DFT results

1. SrBiMn<sub>2</sub>O<sub>6</sub> (I4mm, no. 107): r²SCAN magnetic moment per atom 0.70 μB/atom
2. YFe<sub>2</sub>Ge<sub>2</sub> (I4/mmm, no. 139): r²SCAN volumetric mass density 6.88 g/cm3, E<sub>compound</sub> − E<sub>competing</sub> phases -27 meV atom⁻¹, cohesive energy E<sub>c</sub> 4.72 eV per atom, density of states at the Fermi level 0.32 per eV per atom
3. triiron aluminide (Fm-3m, no. 225): OFR2 volume 11.5 Å^3/atom
4. TlAgCdTe<sub>3</sub> (Cm, no. 8): r²SCAN+rVV10 magnetic moment per atom 0.00 μB/atom
5. wurtzite-stannite Cu<sub>2</sub>MgSiS<sub>4</sub>: r²SCAN+rVV10 magnetic moment per atom 0.00 μB/atom
6. fingerite (Cu<sub>11</sub>V<sub>6</sub>O<sub>26</sub>): r²SCAN+U magnetic moment per atom 0.00 μB/atom
7. BaV<sub>8</sub>O<sub>16</sub> (P-1, no. 2): r²SCAN+U modulus of elasticity in shear 52 GPa, Young's modulus 140 GPa
8. LiSb<sub>3</sub>O<sub>4</sub>Cl<sub>2</sub> (Amm2, no. 38): derived from diffusion Monte Carlo on cohesion (with LDA's fixed nodes) and from the RPA on formation and cohesion (on r²SCAN's orbitals) RPA underestimation of the cohesive energy 0.14 eV per atom
9. Au2ZrAl (Fm-3m), (331) surface: r²SCAN surface energy 1.29 J/m^2
10. Sn<sub>4</sub>TeSe<sub>3</sub> (Pm, no. 6): r²SCAN+rVV10 ΔE<sub>f</sub> -0.41 eV per atom
11. Nd<sub>2</sub>Ti<sub>3</sub>O<sub>8</sub>Cl<sub>2</sub> (Pbcn, no. 60): r²SCAN+rVV10 volume 14.2 Å^3/atom
12. RbYO<sub>2</sub> (R-3m, no. 166): r²SCAN volumetric mass density 5.02 g/cm3, E<sub>compound</sub> − E<sub>competing</sub> phases -115 meV atom⁻¹, cohesive energy E<sub>c</sub> 5.59 eV per atom